Q: What does r²SCAN + spin-orbit coupling give for Rb2TiI4F2 (space group C2/m)?
A: The spin-splitting energy ΔE (VB) is 0.00 meV, the spin-splitting parameter α of the valence band is 0.00 eV Å, the spin-splitting energy ΔE (CB) is 0.00 meV and the conduction-band spin-splitting coefficient α is 0.00 eV Å.

Task: estimate the r²SCAN + spin-orbit coupling result for GaTaO4 (space group Pna21).
Answer: spin-splitting energy ΔE (VB) 3 meV, spin-splitting energy ΔE (CB) 0.00 meV and conduction-band spin-splitting coefficient α 0.07 eV Å

Task: estimate the r²SCAN + spin-orbit coupling result for Al1 Ba1 O5 Ta1 (space group C2/c, no. 15).
Answer: spin-splitting energy ΔE (VB) 0.00 meV, spin-splitting parameter α of the valence band 0.00 eV Å, spin-splitting energy ΔE (CB) 0.00 meV and conduction-band spin-splitting coefficient α 0.00 eV Å

Q: What does r²SCAN + spin-orbit coupling give for Ba3Al2O5Cl2 (space group I213)?
A: The spin-splitting energy ΔE (VB) is 4 meV and the spin-splitting energy ΔE (CB) is 0.00 meV.